First-principles data

PdPt3 (space group R-3m, No. 166), keeping the PdNi3 lattice / WC / electronic DOS in a window of about ±0.2 eV centered on the Fermi energy 1.178 states/eV per atom / mean magnitude of the group velocity on the Fermi surface 5.302 10⁵ m/s
Mo2Nb (space group P-3m1, No. 164) / GGA-PBE / electronic DOS in a window of about ±0.2 eV centered on the Fermi energy 0.524 states/eV per atom / mean magnitude of the group velocity on the Fermi surface 8.074 10⁵ m/s
Co4GeTi (space group P-6m2, No. 187) / GGA-PBE / electronic DOS in a window of about ±0.2 eV centered on the Fermi energy 1.050 states/eV per atom / spin polarization P close to the Fermi level -16.12 % / maximum spin magnetic moment on a single atom 0.445 Bohr magnetons
rutile NbO2 (space group P42/mnm, No. 136) / GGA-PBE / electronic DOS in a window of about ±0.2 eV centered on the Fermi energy 0.518 states/eV per atom